r2SCAN gives ordered SnSe$_{0.5}$Te$_{0.5}$ (space group Pmn2$_{1}$, #31) a m$_{e}$* of 0.21 m0.

PBE gives ScInAl$_{2}$O$_{6}$ (space group R3, #146) (-3% biaxial strain in the (0001) plane) a m$_{e}$* of 0.45 m0.

GLLB-SC predicts that ordered Hf$_{0.25}$Ti$_{0.75}$O$_{2}$ (space group C222, #21) (-3% biaxial strain in the (001) plane) has a m$_{e}$* of 0.87 m0.

PBEsol gives La$_{3}$Al$_{3}$N$_{2}$O$_{6}$ (space group Cm, #8) (+3% uniaxial strain along [010]) a m$_{e}$* of 0.46 m0.

PBE gives InAlO$_{3}$ (space group R3m, #160) a m$_{e}$* of 0.25 m0.

PBEsol predicts that CaAl$_{2}$SnO$_{6}$ (space group R32, #155) has a m$_{e}$* of 0.29 m0.

LDA gives a freestanding sheet of ordered In$_{0.5}$Ga$_{0.5}$S$_{0.5}$Se$_{0.5}$ (+1% biaxial strain in its plane) a m$_{e}$* of 0.19 m0.

LAK predicts that ordered Hf$_{0.5}$Zr$_{0.5}$O$_{2}$ (space group C2/m, #12) (on the lattice of HfTiO4) (remark: doubtful) has a m$_{e}$* of 1.69 m0.

GLLB-SC predicts that NaInTe2 (space group I4/mcm) (at 2 GPa) has a m$_{e}$* of 0.24 m0.

r2SCAN gives Ba$_{3}$AsPO$_{8}$ (space group R3m, #160) (+4.5% uniaxial strain along [0001], other dimensions held) a m$_{e}$* of 0.50 m0.

LDA predicts that ordered Sn$_{0.2}$Si$_{0.8}$C (space group P3m1, #156) has a m$_{e}$* of 0.34 m0.

PBE gives ScYO$_{3}$ (space group R$\bar{3}$c, #167) (at 10 GPa) a m$_{e}$* of 0.71 m0.

PBE gives rhombohedral perovskite potassium niobate a m$_{e}$* of 0.94 m0.

PW91 predicts that ordered Ge$_{0.25}$Sn$_{0.75}$O$_{2}$ (space group Pmmm, #47) (remark: doubtful: the gap is so narrow that the bands may be inverted) has a m$_{e}$* of 0.15 m0.

PBEsol gives Ca$_{3}$ZnO$_{4}$ (space group Pmm2, #25) a m$_{e}$* of 0.36 m0.

PBE gives CaPbSn$_{2}$O$_{6}$ (space group Amm2, #38) a m$_{e}$* of 0.53 m0.